DFT results

* surface reaction MoO2F_ads → MoO2_ads + F_ads on Mo(110) with 16.9 × 10¹⁴ cm⁻² of preadsorbed Si, slab area 1.12 × 10⁻¹⁴ cm² per cell: r2SCAN+rVV10//rev-vdW-DF2 (remark: this method puts whole depositions too far uphill; the surface itself rearranges; the layer rearranges into a higher form than its reference, and a lower one may exist; an adsorbed state may be short-lived) surface reaction energy ΔE, each adsorbate in its own cell -0.59 eV
* amorphous Al2O3 with 7.2 OH per nm², reaction O-[C4H12NSi]* + Mo(NtBu)2(NMe2)2 → O-Mo(NtBu)2(NMe2)* + [C4H12NSi]NMe2 (Mo(NtBu)2(NMe2)2 = bis(tert-butylimido)bis(dimethylamido)molybdenum) at a full inhibitor layer of bis(dimethylamino)dimethylsilane (bound by SiMe2(NMe2)2 + H* → SiC4H12N* + C2H7N; 1.8 per nm²), less one molecule per cell,, 1.11 nm² cell: optB88-vdW//r2SCAN+rVV10 (remark: not checked against measurements; one patch of a glass that a learned potential made; other bonds change too; the slab has a lower form) final-state energy with products adsorbed, relative to reactants at infinite separation -0.21 eV, net reaction energy with reactants and products at infinite separation 0.19 eV
* Y interstitial in a-Si3N4, charge q = +2, E_F − E_VBM = E_g/2, mean of the per-cell minimum-energy sites: DD-PBE0 on r2SCAN geometries (remark: not checked against measurements; a learned potential made the glass; the guest binds to a flaw of the glass in some cells; charge or spin leaves the guest in some cells; an electronic state is unsure; the glass settled further in some cells) formation energy with μ_Y set to the energy of an isolated Y atom -4.82 eV
* disilicon dinitride oxide [Cmc21], pair made of a nitrogen-on-oxygen antisite and hydrogen at an interstitial site, charge -1, spin 1/2, about Cs symmetry, nucleus: N with 1 H at 1.03 Å and 2 Si at 1.70 Å, part of the defect, 1.7 Å from the atom with the most spin: r2SCAN on HSE06 geometries (remark: this charge is never the stable one) e²Qq/h (¹⁴N) 2.81 MHz, net unpaired spin inside the atomic Voronoi polyhedron 0.072 electrons
* In-Ga-Zn oxide (amorphous, 3:2:1 metal atomic ratio), 12 O atoms (those within 4 Å of the defect) at an O vacancy (charge 0; the missing O was bonded to 3 In and 1 Ga; nearest metals In at 1.4 Å, Ga at 2.1 Å, In at 2.3 Å, In at 2.6 Å and Zn at 3.3 Å): r2SCAN (remark: not checked against measurements; a learned potential made the glass; it may ionize in a larger cell) mean O 1s binding energy shift in the initial-state approximation, relative to the same atoms without the defect 0.11 eV
* tetragonal (P42/nmc) Hf0.5Zr0.5O2 with Ge on 6.25% of the cation sites, clamped to the polar phase's (001) plane at 0% biaxial strain, in its own lowest orientation, one quasi-random Hf15Zr15Ge2O64 cell: r2SCAN+rVV10 (remark: the tetragonal cell is distorted, and is tetragonal only on average) unit-cell volume per cation site 33.46 Å^3, average biaxial film stress σ_f (compressive negative) -0.7 GPa
* polar o-HfO2 co-doped with cation-site Ta (3.12%) and anion-site N (1.56%), fully relaxed at zero stress, one Hf31TaO63N special quasirandom structure, uniform switching path that exchanges the polar and spacer layers: PBEsol (remark: the same calculation in r2SCAN+rVV10 missed its lab check; another path to the same state is lower; real films switch at far lower fields) intrinsic coercive field from the maximum slope of the switching path, forward 15.6 MV/cm, ideal coercive field from the steepest point of the switching energy profile, backward 15.5 MV/cm
* a-InGaZnO4 obtained at a quenching rate of 270 K ps⁻¹, O atom (bonded to 2 In and 2 Zn; 2.89 Å from the defect) at an O vacancy holding two H (charge +2; as one H on metal and a hydroxyl; the missing O was bonded to 2 Ga and 1 Zn; nearest metals Ga at 1.8 Å, Zn at 1.9 Å, Ga at 2.4 Å, In at 2.8 Å and Zn at 3.6 Å): r2SCAN (remark: such values missed their lab check; a learned potential made the glass; includes a lasting rearrangement of the glass) oxygen-17 quadrupolar coupling C_Q 1.36 MHz, electric field gradient asymmetry parameter 0.68
* amorphous SiO2 surface with an OH density of 4.1 nm⁻², reaction O-H* + AlMe2(OiPr) → O-AlMe2* + iPrOH (AlMe2(OiPr) = isopropoxodimethylaluminium), 10 Pa gas pressure, 1.45 nm² cell: transition-state theory on rev-vdW-DF2//r2SCAN+rVV10 (remark: this method missed its lab check on sticking probabilities; an upper limit; no saddle was found; one patch of a glass that a learned potential made; the slab has a lower form) log₁₀ of the net reaction rate per surface site (s⁻¹) at 150 °C, side reactions ignored 4.4, log₁₀ of the net reaction rate per surface site (s⁻¹) at 250 °C, side reactions ignored 4.3, log₁₀ of the net reaction rate per surface site (s⁻¹) at 350 °C, side reactions ignored 4.3, log₁₀ of the net reaction rate per surface site (s⁻¹) at 450 °C, side reactions ignored 4.3
* gaseous [Au(Me-amd)]2, Me-amd: N,N'-dimethylacetamidinato: ωB97M-V//PBE0-D3(BJ) multiplicity of the most stable spin state 1
* gaseous SeF3, name: selenium trifluoride: ωB97X-D3(BJ) Hirshfeld charge q(Se) 0.58 e, Hirshfeld q_min(F) -0.23 e, maximum Hirshfeld partial charge among the F atoms -0.12 e, Hirshfeld spin density on Se 0.72, lowest integrated spin density on a single F atom (Hirshfeld partitioning) 0.07, maximum Hirshfeld spin population on a single F atom 0.11
* hydroxylated monoclinic ZrO2(-111), with 4.5 bridging OH per nm², band of the bend of OH bonded to two Zr (the higher in wavenumber of 2 such; 5 modes per cell) at the reacting site before the step O-H* + HfCl4 → O-HfCl3* + HCl, 1.3 nm² cell: PBEsol (remark: not checked against measurements) per-cell infrared absorption intensity for light polarized normal to the surface 59 km/mol
* oxidation of the In–N bond in the InN cluster model In(OH)2(H2O)-NH2 by Br2 in aqueous solution, explicit solvation by 3 extra waters, 1 molar etchant, oxidation in more than one elementary step: ωB97M-V/SMD//B3LYP-D4 (remark: this method missed its lab check; no saddle was found, so a constrained structure stands in for it; includes the metal's uptake of water; the metal may hold too few waters) electronic energy ΔE of the first TS (formation of the nitrogen-bromine bond) with the isolated reactants as zero -1.6 kJ/mol, E_el(TS2, Br–Br breaking) − E_el(separated reactants) -82.2 kJ/mol
* otherwise clean Al0.25Ga0.75N(10-10) surface, reaction H* + H* → H2(g) (recombinative desorption) at two bonded surface atoms (Ga-H and N-H), slab model with a 1.29 nm² lateral cell: transition-state theory on RPBE//r2SCAN+rVV10 (remark: r2SCAN+rVV10 missed its lab check on barriers; one random arrangement of the alloy) log10(k/s⁻¹) at 700 °C 1.5, log10(k/s⁻¹) at 900 °C 3.5, log10(k/s⁻¹) at 1100 °C 5.0
* clean tungsten (110) surface, WCl5 adsorbed on a full inhibitor layer of (dimethylamino)trimethylsilane (bound by SiMe3(NMe2) → SiC5H14N* + ½ H2; 2.0 per nm²), 1.48 nm² of surface per supercell: transition-state theory on optB88-vdW//r2SCAN+rVV10 (remark: not checked against measurements; the inhibitors move aside, over an unknown barrier; with estimated vibrations) activation energy for molecular desorption from the Arrhenius equation at 400 °C 4.58 eV, 250 °C rate constant for desorption as the intact molecule, as log10(k/s⁻¹) -26.6, 400 °C rate constant for desorption as the intact molecule, as log10(k/s⁻¹) -16.7, 550 °C rate constant for desorption as the intact molecule, as log10(k/s⁻¹) -10.5
* gas-phase reaction HfCp2Cl2 + SiH3NHSiH3 → Hf(N(SiH3)2)Cp2Cl + HCl, second reactant: a molecular model of an imide bridge; surface modeled: silicon nitride: transition-state theory with Eckart tunneling on PW6B95-D3(BJ)//ωB97X-D3(BJ) (remark: not checked against measurements) log₁₀ of the second-order rate constant (cm³ molecule⁻¹ s⁻¹) in the infinite-pressure limit at 100 °C -25.5, log₁₀ of the second-order rate constant (cm³ molecule⁻¹ s⁻¹) in the infinite-pressure limit at 200 °C -23.6, log₁₀ of the second-order rate constant (cm³ molecule⁻¹ s⁻¹) in the infinite-pressure limit at 300 °C -22.4, log₁₀ of the second-order rate constant (cm³ molecule⁻¹ s⁻¹) in the infinite-pressure limit at 400 °C -21.4
* the aqueous conversion of [B(C4H4O6)(OH)2]⁻ (tetrahedral, singlet, ligand bound by 1 alcohol O and 1 carboxyl O, protonated at alcohol O and carboxyl O) to [B(C4H3O6)(OH)]⁻ (trigonal planar, singlet, ligand bound by 2 alcohol O, protonated at carboxyl O), balanced by liquid water; ligand, in any protonation state: L-tartrate: r2SCAN-D4/SMD//B3LYP-D4 with no outer waters (remark: not checked against measurements) Gibbs energy change under standard-state conditions at 25 °C -2.3 kJ/mol
* reaction Cu(hfac)(vtms)* → Cu(hfac)* + vtms* on Al-terminated θ-CuAl2(001) precovered with 15.9 Al per nm², 1.83 nm² cell, hfac: hexafluoroacetylacetonate, vtms: vinyltrimethylsilane, SiC5H12: harmonic transition-state theory on r2SCAN+rVV10//rev-vdW-DF2 (remark: the same calculation in rev-vdW-DF2 missed its lab check on clean surfaces' barriers; the surface itself rearranges; a bond is so stretched that an adsorbate may be little more than its pieces; an adsorbed state may be short-lived; it may split as it lands; only an estimate, as no saddle converged; may be too fast, as any rise to the separated fragments isn't counted; further bonds break past the saddle) log10(k_f/s⁻¹) at 200 °C 10.0, log10(k_f/s⁻¹) at 300 °C 10.5, log10(k_f/s⁻¹) at 400 °C 10.9
* an isolated pair of neutral B and Zn atoms, lowest electronic state found, relative to the separate atoms: scalar-relativistic CCSD(T) (remark: not checked against measurements) interatomic potential energy U(r) at r = 0.35 Å 852.3 eV, interatomic potential energy U(r) at r = 0.4 Å 616.8 eV, interatomic potential energy U(r) at r = 0.45 Å 453.2 eV, interatomic potential energy U(r) at r = 0.5 Å 333.5 eV, interatomic potential energy U(r) at r = 0.6 Å 180.7 eV, interatomic potential energy U(r) at r = 0.7 Å 102.9 eV
* beta-trisilicon tetranitride, silicon self-interstitial, charge +3, Cs symmetry, atom: the defect's Si, with 3 N and 1 Si as neighbours: r2SCAN (remark: further local modes may be missing) on-site IFC along the stiffest principal axis (rest of the lattice fixed) 24.5 eV/Å², on-site IFC (intermediate axis, other atoms fixed) 18.1 eV/Å², smallest eigenvalue of the on-site force-constant matrix with all other atoms held fixed 9.88 eV/Å²
* free pair of neutral manganese and tellurium atoms, most stable electronic state found within the spin-unrestricted approach: scalar-relativistic r2SCAN (remark: spin-contaminated, so the true ground state's may differ) difference between the numbers of majority- and minority-spin electrons at 0.35 Å 1
* gas-phase reaction Cu(iPr-amd)2 → Cu(iPr-amd) + iPr-amd, iPr-amd: N,N'-diisopropylacetamidinato: a collision-limit estimate on PBE0-D3(BJ) (remark: not checked against measurements) upper-limit estimate of log10(k_∞ / s⁻¹) at T = 200 °C -9.1, upper-limit estimate of log10(k_∞ / s⁻¹) at T = 300 °C -3.8, upper-limit estimate of log10(k_∞ / s⁻¹) at T = 400 °C 0.0
* the reaction N2* → 2 N* on Ru(0001) precovered with 11.8 F per nm², 1.02 nm² cell: r2SCAN+rVV10//rev-vdW-DF2 (remark: the same calculation in rev-vdW-DF2 missed its lab check on clean surfaces' barriers) E_a from the adsorbed reactant 3.28 eV, reverse reaction barrier with respect to separately adsorbed products 3.05 eV, energy of the activated complex relative to the reactant in the gas phase 2.92 eV, change in apparent activation energy relative to the clean surface, both measured from the gas phase 2.31 eV
* Mg_Al at the Σ5(310)[001] STGB in NiAl (CsCl structure), solute coverage of 1.29 nm⁻²: PBEsol (remark: not checked against measurements) minimum E_seg with respect to an equivalent bulk NiAl site (negative if bound) -0.36 eV
* rutile TiO2 with 1 N for O and 1 interstitial H in 8 formula units, lowest arrangement found, stress-free, space group Cm, the ideal rutile cell's axes a ≤ b: LDA (remark: the same calculation in r2SCAN+rVV10 missed its lab check; undoped rutile TiO2 comes out much too soft) frequency of the soft mode polarized along a 63 cm⁻¹, polar soft-mode frequency ω_SM along b 63 cm⁻¹, soft-mode frequency along the c axis 102 cm⁻¹, Δε_soft/ε_ion along a 0.32, soft-mode fraction of the ionic dielectric tensor component ε_ion,bb 0.14, ratio of the soft-mode dielectric strength to the ionic permittivity along c 0.23
* reactant complex (RC) for Zn(C2H5)2 + (CH3)2NNH2 → Zn(CH3N(CH3)NH)(C2H5) + C2H6 (protolysis, gas phase), singlet state: ωB97X-D3(BJ) H-C bond distance (bond that forms during the reaction) 2.51 angstrom, Mayer bond order of the H–C bond formed in the reaction 0.02
* reaction Pt(MeCp)* → Pt* + (MeCp)* on Si-terminated PtSi(011) (axes b < a < c): rev-vdW-DF2 (remark: this method puts whole depositions too far uphill) surface reaction energy ΔE, each adsorbate in its own cell 0.35 eV
* bare Si(100) p(2×2) surface with tilted dimers, Si atom (bonded to 3 H and N; one of 3 alike) of intact adsorbed trisilylamine, adsorbed at an areal density of 0.85/nm²: HSE06 ΔSCF on r2SCAN+rVV10 geometries (remark: its lab check passed, but had no case like this; at best metastable, as a reacted form is lower) Si 2p3/2 XPS binding energy referred to the vacuum level of the surface before adsorption and calibrated to a single measured peak 106.71 eV, Si 2p3/2 chemical shift referenced to the substrate's own Si 2p3/2 line 2.41 eV
* amorphous TiO2 surface with an OH density of 4.1 nm⁻², reaction MoCl5 → MoCl4* + Cl* at a full inhibitor layer of acetylacetone (enol) (bound by Hacac + OH* → C5H7O2* + H2O; 2.0 per nm²), 1.46 nm² of surface per supercell: r2SCAN+rVV10 (remark: not checked against measurements; from a constrained structure, not a true saddle; one patch of a glass that a learned potential made; the top may be a constrained point on the way into the layer) TS energy relative to separated reactants -0.80 eV, change in transition-state energy due to the inhibitor (inhibited − uninhibited, most favorable site on each) 0.61 eV
* reaction Rh(cod)(Cp)* + O* → Rh(cyclo[CCHCHCHCH])(cod)* + OH* on Rh(111) precovered with 7.6 O per nm², 1.57 nm² cell, cod: 1,5-cyclooctadiene: rev-vdW-DF2 (remark: this method missed its lab check on clean surfaces' barriers; the layer rearranges into a higher form than its reference, and a lower one may exist; the search may have missed a lower arrangement of the layer; the clean surface's cell may differ in width) change in apparent activation energy relative to the clean surface, both measured from the gas phase 0.48 eV
* gaseous Mo(OAc)3, name: tris(acetato)molybdenum: ωB97X-D3(BJ) zero-point energy E_ZP 4.247 eV
* the aqueous cleavage of the Si-N bond of SiH-NH at a corner of the cage Si4(NH)6, whose other corners bear H (a cluster model of silicon nitride) by acid hydrolysis with H3O⁺, 3 further explicit waters, etchant at 1 mol/L, associative path: LC-ωPBE-D3(BJ)/SMD//B3LYP-D4 (remark: this method missed its lab check; a structure keeps a stray imaginary mode) Gibbs energy ΔG of the 2nd intermediate (addition complex) relative to the infinitely separated reactants at 25 °C -31.2 kJ/mol